Formula & Symmetry & Case & Theory & Remark & Result \\
\hline
amorphous In-Ga-Zn-O (In:Ga:Zn = 4:1:1) & - & O atom (bonded to 3 In; 3.24 Å from the defect) at an O vacancy holding two H (charge 0; as two H on metals; the missing O was bonded to 4 In; nearest metals In at 2.2 Å, In at 2.2 Å, In at 2.2 Å, In at 2.3 Å and In at 3.7 Å) & LAK on r2SCAN geometries & such values missed their lab check; a learned potential made the glass; includes a lasting rearrangement of the glass & quadrupole coupling C_Q of ¹⁷O 5.50 MHz \\
an isolated pair of neutral Mg and Nb atoms & - & lowest electronic state found, spin-unrestricted & scalar-relativistic r2SCAN & - & expectation value of S² (0.5 Å apart) 3.76; expectation value of S² (0.6 Å apart) 0.81; expectation value of S² (0.7 Å apart) 0.79; expectation value of S² (0.8 Å apart) 0.78; expectation value of S² (0.9 Å apart) 0.76; expectation value of S² (1 Å apart) 3.82 \\
β-gallium sesquioxide & - & Ni$_{\mathrm{Ga}}$, at the Ga site with 6 O neighbors (average distance 2.00 Å), spin moment 0 μB in the +1 charge state and 1 μB in the 0 charge state & DD-r2SCAN & a lower electronic state was found; such values missed their lab check & relaxation energy (charge +1, from the geometry of charge 0) 1.10 eV; Huang Rhys factor (charge +1, from the geometry of charge 0) 21; effective phonon energy (charge +1, along the +1/0 configuration coordinate) 47 meV; relaxation energy (charge 0, from the geometry of charge +1) 1.12 eV; Huang Rhys factor (charge 0, from the geometry of charge +1) 23; effective phonon energy (charge 0, along the +1/0 configuration coordinate) 42 meV \\
breakdown of Ru(CO)$_5$* into Ru(CO)$_4$* and CO* on an Ru(0001) surface carrying a preadsorbed H layer of 10.1 atoms per nm² & - & A = 1.59 nm² & rev-vdW-DF2 & this method missed its lab check on clean surfaces' barriers; the search may have missed a lower arrangement of the layer & energy of the transition state relative to the gas-phase reactant -3.74 eV; energy of the transition state less that on the clean surface, both relative to the gas 0.77 eV \\
VN(111)/Pca2_1-ZrO$_2$(111)/VN(111) junction in short circuit with V termination of both electrodes & - & 6 cation layers, rock-salt VN strained to match the film, abrupt interfaces, single domain, polarization referenced to cubic fluorite & r2SCAN+rVV10 & the same calculation in HSE06 missed its lab check; the electrode is strained by up to 6.5%; an electrode reconstructed; the film became distorted at an interface & electron barrier (interface that the polarization points away from) 0.71 eV; electron barrier (interface that the polarization points toward) 1.02 eV; hole barrier (interface that the polarization points away from) 3.66 eV; hole barrier (interface that the polarization points toward) 3.35 eV \\
amorphous In-Ga-Zn-O (In:Ga:Zn = 1:2:1) & - & In atom (neighbours O at 2.10, 2.21, 2.28 and 2.46 Å; nearest metal Ga at 2.87 Å; 2.55 Å from the defect) with the most spin in its sphere at an O vacancy holding one H (charge 0; as H on metal; the missing O was bonded to 1 In and 2 Ga; nearest metals Ga at 1.9 Å, In at 2.6 Å, Ga at 2.7 Å, In at 3.0 Å and In at 3.6 Å) & HSE06 on r2SCAN geometries & not checked against measurements; a learned potential made the glass; this method's Ga and In couplings were 30 to 70% too small in two measured radicals; the isotropic part lacks core polarization; this form is never the stable one in HSE06 & isotropic ¹¹⁵In hyperfine coupling 7665 MHz; principal ¹¹⁵In hyperfine value (smallest in size) 7570 MHz; principal ¹¹⁵In hyperfine value (middle in size) 7582 MHz; principal ¹¹⁵In hyperfine value (largest in size) 7843 MHz \\
clean Co(0001) vs. amorphous SiO$_2$ with 4.1 OH/nm² & - & initial uptake of trimethylaluminium with no inhibitor, precursor pressure of 10 Pa & transition-state theory on optB88-vdW//r2SCAN+rVV10 (no better than guessing on published processes) & r2SCAN+rVV10 missed its lab check on sticking probabilities; first steps on ideal surfaces, not a film's selectivity; one patch of a glass that a learned potential made; the slab has a lower form; this approach missed its lab check on selectivity; uptake on Co(0001) may be too high & log10 of the uptake rate on Co(0001) over that on SiO2 (150 °C) -0.1 \\
amorphous Si3N4 with 4.3 NH2 and 4.3 NH per nm² & - & reaction Ru(dmbd)(CO)3 → RuC9H10O3(NH2)* (in which the surface's Si-N bond parts, with what it took from the surface in brackets; Ru(dmbd)(CO)3 = tricarbonyl(2,3-dimethylbutadiene)ruthenium) at a full inhibitor layer of acetic acid (bound by AcOH + NH2* → C2H3O2* + NH3; 4.3 per nm²), 1.16 nm² cell, gas at 10 Pa & transition-state theory on optB88-vdW//r2SCAN+rVV10 & not checked against measurements; its edge-sharing tetrahedra may be unusually reactive; one patch of a glass that a learned potential made; the slab has a lower form; with estimated vibrations & log10 of the net rate per site in s⁻¹, ignoring competing reactions (150 °C) -14.0; log10 of the net rate per site in s⁻¹, ignoring competing reactions (250 °C) -12.0; log10 of the net rate per site in s⁻¹, ignoring competing reactions (350 °C) -11.4 \\
Ti2Ni2In & P42/mnm & r2SCAN structure & HSE06 hybrid DFT & - & ballistic conductance per area (across the (001) plane) 0.662 ×10¹⁵ S/m²; ballistic conductance per area (across the (100) plane) 0.324 ×10¹⁵ S/m²; ballistic conductance per area (across the (110) plane) 0.301 ×10¹⁵ S/m²; ballistic conductance per area (across the (101) plane) 0.552 ×10¹⁵ S/m²; ballistic conductance per area (across the (111) plane) 0.499 ×10¹⁵ S/m² \\
α-cristobalite SiO2(101) with 4.9 single silanols per nm² & - & reaction O-Hf(MeCp)2(OMe)* + O3 → O-Hf(MeCp)(OMe)(MeCpO3)* (oxidant's insertion; following O-H* + Hf(MeCp)2Me(OMe) → O-Hf(MeCp)2(OMe)* + CH4; the grafted Hf is bonded to one O of the surface), 1.63 nm² cell & transition-state theory on rev-vdW-DF2//r2SCAN+rVV10 & not checked against measurements; one determinant describes ozone poorly & log10 of the rate constant of crossing the barrier in s⁻¹ (from an intermediate, 100 °C) 11.1; log10 of the rate constant of crossing the barrier in s⁻¹ (from an intermediate, 200 °C) 11.4; log10 of the rate constant of crossing the barrier in s⁻¹ (from an intermediate, 300 °C) 11.7; log10 of the rate constant of crossing the barrier in s⁻¹ (from an intermediate, 400 °C) 11.8 \\
unmodified TiN (100) surface & - & ordered monolayer of the thiol C12H10S (R-SH → RS* + ½ H2, R = biphenyl-4-yl), 3.2 × 10¹⁴ molecules/cm², 2 per cell & optB88-vdW on rev-vdW-DF2 geometries & not checked against measurements & reaction energy per molecule (from the uncoated surface and the gas, negative if favourable) -2.38 eV \\
single He atom on free-standing single-layer 1H-WS$_2$ with a monovacancy in the upper S plane & - & at the transition state for permeation & r2SCAN+rVV10 & within the noise & imaginary wavenumber along the path with the sheet held still 72 cm-1 \\